Calculated properties

Crystal; Case; Functional; Remark; Result
V_Ga near the interface of SiO2 with the (1-100) face of GaN; depth 6.3 Å in GaN from interface 1, 4 N nearest neighbours; r2SCAN; "one site in one model; a metastable level in HSE06; a broken-symmetry spin state; the same calculation in HSE06 missed its lab check"; transition level above valence band of GaN (+1/0) 0.05 eV
an N vacancy with added H near the interface of Si3N4 on the polar faces of GaN; 6.0 Å into the GaN from interface 2, the N face, (000-1), of GaN against Si3N4; HISS; "one site in one model; the passivant doesn't stay bonded at the defect; the same calculation in HSE06 missed its lab check"; transition level above valence band of GaN (+2/0) 2.65 eV
oxygen vacancy near the Al2SiO5/GaN(0001) interface; 3.3 Å from interface 1 into the amorphous Al2SiO5, Ga-polar (0001) GaN/Al2SiO5 interface, site with 2 Al + 1 Si neighbours; TASK; "one site in one model; includes a wider rearrangement of the stack; not converged with the cell's size; a lower structure may be missing; the same calculation in HSE06 missed its lab check"; transition level above valence band of GaN (+2/0) 2.85 eV
gallium vacancy near the heterointerface of pseudomorphic Al0.25Ga0.75N grown on GaN(0001); interface 2: N-polar GaN(000-1) against Al0.25Ga0.75N, site 1.6 Å into GaN with 4 N neighbours; r2SCAN; "one site in one model; one charge is only metastable; the defect moves or rebonds away from this site; the same calculation in HSE06 missed its lab check"; transition level above valence band of GaN (+4/+3) -0.46 eV
Ca_Ga defect near the Al2O3-on-GaN(0001) interface; 3.3 Å inside GaN from interface 1, Al2O3/GaN on the (0001) Ga face; TASK; "one site in one model; a metastable level in HSE06; the same calculation in HSE06 missed its lab check"; transition level above valence band of GaN (0/-1) 0.29 eV
H interstitial near where HfO2 meets the (0001) face of GaN; 1.1 Å into the amorphous HfO2 from interface 1, the Ga face, (0001), of GaN against HfO2, bonded to 1 O at charge +1, bonded to 1 Ga + 1 Hf at charge -1; TASK; "one site in one model; one charge is only metastable; the H stays a proton, with its electrons on the stack's own atoms; the same calculation in HSE06 missed its lab check"; transition level above valence band of GaN (+1/0) 5.08 eV
gallium vacancy near the heterointerface of pseudomorphic Al0.5Ga0.5N grown on GaN(0001); interface 2: N-polar GaN(000-1) in contact with Al0.5Ga0.5N, site 1.0 Å into Al0.5Ga0.5N with 4 N neighbours; r2SCAN; "one site in one model; the same calculation in HSE06 missed its lab check"; "transition level above valence band of GaN (0/-1) 0.82 eV; transition level above valence band of GaN (-1/-2) 1.27 eV; transition level above valence band of GaN (-2/-3) 1.60 eV"